- tetragonal CuAlS2(110)/cubic GaP(110) stack: r²SCAN+rVV10 with HSE06 band edges valence offset (film less substrate) -0.603 eV, conduction offset (film less substrate) 0.320 eV
- hexagonal CdS(11-20)/cubic Sc2O3(100) stack: r²SCAN+rVV10 with HSE06 band edges valence offset (film less substrate) 1.16 eV, conduction offset (film less substrate) -2.33 eV
- cubic Ge(111)/tetragonal CaGeN2(110) stack, coincidence cell 2: r²SCAN+rVV10 with HSE06 band edges valence offset (film less substrate) 2.10 eV, conduction offset (film less substrate) -1.24 eV
- tetragonal GeO2(100)/tetragonal AgAlTe2(110) stack: r²SCAN+rVV10 with HSE06 band edges valence offset (film less substrate) -3.12 eV, conduction offset (film less substrate) -1.33 eV
- tetragonal HfO2(001)/cubic CaS(100) stack: r²SCAN+rVV10 with HSE06 band edges valence offset (film less substrate) -2.99 eV, conduction offset (film less substrate) -0.0817 eV
- cubic ZnSe(100)/cubic PbTiO3(100) stack: r²SCAN+rVV10 with HSE06 band edges valence offset (film less substrate) 0.859 eV, conduction offset (film less substrate) 0.494 eV
- cubic La2Zr2O7(110)/tetragonal BaSrTi2O6(100) [perovskite (110)] stack: r²SCAN+rVV10 with HSE06 band edges valence offset (film less substrate) 0.0775 eV, conduction offset (film less substrate) 2.32 eV
- hexagonal MoTe2(0001)/rhombohedral Ba3P2O8(0001) stack: r²SCAN+rVV10 with HSE06 band edges valence offset (film less substrate) 0.452 eV, conduction offset (film less substrate) -5.40 eV
- cubic LiI(100)/orthorhombic SrCaGe(001) stack, coincidence cell 2: r²SCAN+rVV10 with HSE06 band edges valence offset (film less substrate) -3.60 eV, conduction offset (film less substrate) 0.512 eV
- cubic AlP(110)/cubic BP(110) stack: r²SCAN+rVV10 with HSE06 band edges valence offset (film less substrate) -1.15 eV, conduction offset (film less substrate) -0.832 eV
- Fm-3m GeTe(100) on Fm-3m CaS(100): r²SCAN+rVV10 with HSE06 band edges valence offset (film less substrate) 2.35 eV, conduction offset (film less substrate) -0.767 eV
- Fm-3m LiBr(100) on R-3m NaErS2(10-14), fit 2: r²SCAN+rVV10 with HSE06 band edges (remark: 4f levels left out) valence offset (film less substrate) -1.16 eV, conduction offset (film less substrate) 1.84 eV